- hydroxylated monoclinic HfO2(001), with 7.6 bridging OH per nm², ordered monolayer of the aminosilane C8H21NSi (O-H* + R-SiMe2(NMe2) → O-SiMe2R* + HNMe2, R = butyl), 2.53 molecules per nm², 2 per cell: rev-vdW-DF2 (remark: not checked against measurements) SAM formation energy per molecule vs the unfunctionalized surface and gas-phase precursor (negative if exothermic) -0.98 eV, grafting energy per unit area from the vapour onto the ungrafted surface (negative = favourable) -2.5 eV/nm²
- Zr substituted at the Ti position in non-crystalline Ru50Ti50, averaged over the different sites: RPBE on r2SCAN geometries (remark: the same calculation in r2SCAN missed its lab check; a learned potential made the glass; some hops don't start from their lowest state; only 1 site gave a value; sites were chosen for an easy hop of the host's atom) ΔQ relative to Ti self-diffusion (ΔEm − Eb, vacancy mechanism, Eb > 0 for attraction) -0.59 eV
- cubic Y2O3 (space group Ia-3), Si on Y's site next to Zr on Y's site, in its lowest form at each charge: DD-r2SCAN (remark: the pair may not be bound; not checked against measurements) lowest principal value of the force dipole tensor at defect charge q = +2, Fermi level at the top of the valence band (positive when it dilates the crystal) -21.4 eV, intermediate principal double-force moment of the defect (elastic dipole, positive = expansive), charge +2, Fermi level at the top of the valence band -19.8 eV, largest eigenvalue of the defect force-dipole tensor at charge +2, with the Fermi level at the valence band edge (positive when the defect expands the lattice) -14.5 eV
- Mg-doped BP (F-43m, 6.25% of B sites substituted, 2.7×10²¹ cm⁻³), neutral dopants in a periodic supercell, undoped r2SCAN lattice parameters, without SOC: TASK on r2SCAN geometries (remark: not checked against measurements; the band is ill-defined at some k-points; the Fermi level is uncertain) E_VBM − EF 0.492 eV, EC − EF 1.648 eV
- cubic Al2Ca (space group Fd-3m, cubic), reconfigured defect derived from C substituting for Ca: RPBE (remark: not checked against measurements; a host atom left its site as it relaxed) formation energy above that of the most favorable C site, at the Al-rich extreme where the formation energy of a native defect falls to zero 0.37 eV, formation energy above that of the most favorable C site, at the Ca-rich extreme where the formation energy of a native defect falls to zero 2.33 eV, formation energy relative to the most stable C site, at the midpoint of the chemical potential range 1.35 eV
- interstitial O near the interface of amorphous ZrO2 on amorphous Al2O3, 3.2 Å into the amorphous ZrO2 from interface 2, bonded to 2 O at charge +2, bonded to 3 Zr at charge -2: HSE06 (remark: one site in one model; this method missed its lab check) isotropic O-17 hyperfine coupling constant of the atom with the largest spin density, charge state +1 -53.4 MHz
- clean InAs(001)-β2(2×4), reaction H2O(g) → OH* + H* (dissociative adsorption) at the two atoms of one dimer (bare As and bare As), the dimer is a top one, 2.96 nm² cell: transition-state theory on r2SCAN+rVV10 (remark: this method missed its lab check on barriers; a higher saddle may lie on the way; the adsorbed state is at another site) lg(k/s⁻¹), adsorbed state → TS, at 400 °C -6.3, lg(k/s⁻¹), adsorbed state → TS, at 550 °C -2.7, lg(k/s⁻¹), adsorbed state → TS, at 700 °C -0.3
- aqueous YF2(H2O)-OY(OH)2(H2O) + H2O2 reaction (Y–O cleaved, etchant O–O bond preserved, Y2O3 cluster model), 3 further explicit waters, etchant at 1 mol/L, a second alternative to the lowest path found, a path on which the metal first binds the new group: ωB97M-V/SMD//B3LYP-D4 (remark: this method missed its lab check; the metal has fewer neighbors than in many solids, so may react far more easily than its film; the metal may hold too few waters; ωB97M-V's barriers on metals are below measured ones; forms with a further bridge, which can be much lower, were left out) Gibbs free energy barrier at 25 °C (largest rise from the reactants or any preceding minimum) 51.1 kJ/mol
- hexagonal La2O3 (space group P-3m1), C on La's site, net spin 1 μB at charge 0 and 0 μB at charge -1, in a metastable form at charge 0: r2SCAN (remark: it has rearranged away from the named sites; one charge is never the lowest (negative U); one vibration describes it poorly; the host also self-traps holes; from an extrapolated curve; such barriers missed their lab check, and real ones can be far lower) classical hole-capture energy barrier from the crossing of the configuration-coordinate curves, initial charge -1 0.04 eV
- ferroelectric LiNbO3, lithium-site lead: r2SCAN nearest-neighbour distance dNN of Pb (neighbour: O), charge +3 2.09 Å, distance of the Pb atom from the lattice site, charge +3 0.15 Å, nearest-neighbour distance dNN of Pb (neighbour: O), charge +1 2.31 Å, distance of the Pb atom from the lattice site, charge +1 0.44 Å
- amorphous In-Zn oxide (In:Zn = 2:1), Zn atom (bonded to 5 O at 1.92 to 2.34 Å), defect-free, quenched sample 4: LAK on r2SCAN geometries (remark: such values missed their lab check; a learned potential made the glass) electric quadrupole interaction constant C_Q(⁶⁷Zn) -18.9 MHz
- protolytic elimination of HCl from Ti(CH3O)Cl3 + CH3OH to form Ti(CH3O)2Cl2 in the gas phase: transition-state theory with Eckart tunneling on ωB97M-V//ωB97X-D3(BJ) (remark: this method missed its lab check on rates) base-10 logarithm of the high-pressure-limit probability of reaction per collision at 100 °C -7.7, base-10 logarithm of the high-pressure-limit probability of reaction per collision at 200 °C -7.1, base-10 logarithm of the high-pressure-limit probability of reaction per collision at 300 °C -6.8, base-10 logarithm of the high-pressure-limit probability of reaction per collision at 400 °C -6.5
- amorphous Ga-Zn-O with Ga:Zn = 2:1, Zn atom (neighbours O at 1.91, 2.00 and 2.02 Å; nearest metal Ga at 2.70 Å; 3.17 Å from the defect) at an O vacancy holding one H (charge 0; as H on metal; the missing O was bonded to 2 Ga and 1 Zn; nearest metals Ga at 1.8 Å, Zn at 2.0 Å, Ga at 2.4 Å, Ga at 2.6 Å and Zn at 3.2 Å): LAK on r2SCAN geometries (remark: not checked against measurements; a learned potential made the glass; it may ionize in a larger cell; the isotropic part lacks core polarization; this form is never the stable one in HSE06) isotropic part of the ⁶⁷Zn hyperfine interaction 145 MHz, smallest-magnitude principal component of the zinc-67 hyperfine interaction 133 MHz, principal ⁶⁷Zn hyperfine coupling constant of intermediate magnitude 137 MHz, ⁶⁷Zn hyperfine principal value (largest in magnitude) 163 MHz
- amorphous oxide with a metal composition of In:Ga:Zn = 3:2:1, O atom (bonded to 2 In, 1 Ga and 1 Zn; 3.28 Å from the defect) at an O vacancy holding two H (charge 0; as two H on metals; the missing O was bonded to 2 In and 1 Ga; nearest metals Ga at 2.0 Å, In at 2.0 Å, In at 2.2 Å, Ga at 3.2 Å and Ga at 3.4 Å): HSE06 on r2SCAN geometries (remark: such values missed their lab check; a learned potential made the glass) ¹⁷O quadrupolar coupling constant C_Q -2.61 MHz
- Ge(001)-2x1:H, reaction GaCH3(g) + H* → GaH(CH3)* (insertion in a surface bond) at a surface Sn atom next to Ge, lateral cell area of 2.56 nm²: r2SCAN+rVV10 zero-point energy correction to the activation energy from the adsorbed state -0.01 eV, zero-point energy correction to the transition-state energy relative to the separated reactants 0.04 eV, ΔE_ZPE of adsorption, prior to reaction 0.05 eV, difference in zero-point energy between the product and the separated reactants (product minus reactants) 0.09 eV
- interstitial O near the interface of Al2SiO5 on GaN(0001), 1.3 Å into the GaN from interface 2, the N face, (000-1), of GaN against Al2SiO5, bonded to 4 Ga at charge +2, bonded to 3 Ga at charge -2: HISS (remark: one site in one model; a metastable level in HSE06; the same calculation in HSE06 missed its lab check) (+1/0) charge transition level above the VBM of GaN 1.50 eV
- near-interface As dangling-bond trap with Al, Ga and In back bonds (one of each) for Al2O3 on As-terminated In0.5Ga0.5As(001), 1.0 Å into the In0.5Ga0.5As from interface 2, the lower As-terminated (001) face of In0.5Ga0.5As against Al2O3, total charge 0, reaction: As-H + NH3 → As-NH2 + H2: r2SCAN (remark: one path at one site in one model; not checked against measurements) E_rel of the initial state (ref. charge-neutral passivated site alone and free NH3) 0.11 eV, energy of the transition state with respect to a lone neutral passivated site and a free NH3 molecule 2.40 eV, EFS relative to isolated neutral passivated site + NH3(g) 1.49 eV
- hydroxylated wurtzite ZnO(0001), with 5.6 bridging OH per nm², surface O atom (bonded to H and Zn, and to Cl of the adsorbate; donating an H bond to O; 0.5 Å above the adsorbate-free surface's top heavy atom) beside intact adsorbed ClF3, coverage 0.92 per nm²: HSE06 ΔSCF on r2SCAN+rVV10 geometries (remark: its lab check passed, but had no case like this; the slab has an unscreened polarization field; partly dissociated, with a bond stretched by over 18%; the slab's own field lowers the top's lines by roughly 0.2 eV against the substrate's; at best metastable, as a reacted form is lower; a bond of the surface opens) binding energy Eb of the oxygen 1s level with respect to the vacuum level of the surface without adsorbates (calibrated to one measured line) 535.39 eV, O 1s binding energy shift relative to the substrate peak 2.28 eV
- α-Al2O3 (space group R-3c, rhombohedral), oxygen-site fluorine complexed with aluminum-site hafnium, charge +1, spin 1/2, about C1 symmetry, nucleus: Hf with 5 O at 1.99 to 2.12 Å and 1 F at 2.10 Å, part of the defect and with the most spin: HSE06 (remark: hardly checked against measurements for such a metal; the orbital term is left out, and may be large; the isotropic part lacks core polarization) A_iso(¹⁷⁷Hf) 10.5 MHz, dipolar ¹⁷⁷Hf hyperfine coupling constant T (A∥ = a_iso + 2T) -15.4 MHz
- lone Ni adatom on 3% biaxially compressed Mo(110): PBEsol (remark: the same calculation in r2SCAN+rVV10 missed its lab check on metal adatoms) Eb of the adatom relative to the free atom (negative = bound) -5.210 eV
- amorphous In-Ga-Zn oxide (In:Ga:Zn = 1:1:2), O atom (bonded to 1 In, 1 Ga and 1 Zn; 3.50 Å from the defect) at an O vacancy holding two H (charge +2; as one H on metal and a hydroxyl; the missing O was bonded to 2 In and 2 Zn; nearest metals Zn at 1.9 Å, In at 2.2 Å, In at 2.5 Å, Zn at 2.6 Å and Ga at 3.3 Å): HSE06 on r2SCAN geometries (remark: such values missed their lab check; a learned potential made the glass) ¹⁷O quadrupolar coupling constant C_Q 5.59 MHz
- extra O atom at an interstitial site near the amorphous HfO2/amorphous InGa3Zn2O8 interface, 3.4 Å from interface 2 in a-HfO2, coordinated by 2 Hf and 1 O in the +2 charge state and by 3 Hf in the -2 charge state: TASK (remark: one site in one model; shallow levels aren't counted; includes a wider rearrangement of the stack; the defect moves or rebonds away from this site; its depth differs with its charge) lowest-formation-energy charge state with the Fermi level at the valence band edge of amorphous InGa3Zn2O8 1 e, charge state of lowest formation energy at the conduction band minimum of amorphous InGa3Zn2O8 -2 e
- adsorbate-free W(110), band of the antisymmetric W-C stretch of C bonded to O and three W (one mode per cell) at the reacting site after the step Ru(dmbd)(CO)3 → Ru(dmbd)(CO)2* + CO* (dmbd = 2,3-dimethylbutadiene), A_cell = 1.1 nm²: r2SCAN+rVV10 (remark: not checked against measurements; the product may have lower forms) infrared band strength per cell for out-of-plane polarisation 0.4 km/mol
- bare (111) slab of bixbyite-phase In2O3, surface In atom (bonded to 5 O, and to F of the adsorbate; 1.0 Å below the adsorbate-free surface's top heavy atom; one of 2 alike) beside intact adsorbed MoF6, coverage = 0.56/nm2: r2SCAN ΔSCF on r2SCAN+rVV10 geometries (remark: its lab check passed, but had no case like this; partly dissociated, with a bond stretched by over 18%; its calibration, in a metal, may not carry over; at best metastable, as a reacted form is lower; a bond of the surface opens) binding energy Eb of the indium 3d5/2 level with respect to the vacuum level of the surface without adsorbates (calibrated to one measured line) 449.50 eV